IrCuGaAl (Cmme, orthorhombic) was studied in PBEsol, where its lowest ω_opt(Γ) (< 0 if imaginary) equals 69.85 cm^-1, its dimensionless electron–phonon coupling λ_el-ph equals 0.174 and its electron mean free path (EMFP) at room temperature equals 41.85 nm.